Computed values

Ti₂Pt₃ in #12
functional: DFT (PBEsol)
density of electronic states g(E) within roughly 0.2 eV on either side of the Fermi level: 0.838 states/eV per atom
VRH shear modulus G: 86.04 GPa
isotropic Young's modulus in the Voigt–Reuss–Hill (VRH) scheme: 228.9 GPa
Voigt-Reuss-Hill Poisson ratio ν_VRH: 0.330
longitudinal sound velocity v_l (polycrystalline): 4.754 km/s
S-wave velocity of the polycrystalline material: 2.394 km/s

ErPtBi in F-43m
functional: DFT (PBEsol)
density of electronic states g(E) within roughly 0.2 eV on either side of the Fermi level: 2.764 states/eV per atom
⟨v_F⟩: 0.713 10⁵ m/s
spin polarization ratio near the Fermi energy: -90.45 %
largest single-site spin moment (m_max): 2.603 μ_B